SiO<sub>2</sub>/Si<sub>3</sub>N<sub>4</sub> interface, added As atom (bonded to 1 N at 1.81 Å, 1 O at 1.90 Å and 1 Si at 2.51 Å; at the interface) at a Si dangling bond (backed by two N and one O) with As in place of the Si (charge -2; at the interface) in a stack; r2SCAN ΔSCF on HSE06 geometries (remark: atoms' shifts narrowly missed their lab check; one small model of the interface); As 3d binding energy relative to gas-phase AsH<sub>3</sub> (solid referenced to the valence band maximum of amorphous Si<sub>3</sub>N<sub>4</sub>, gas to the vacuum level) -9.34 eV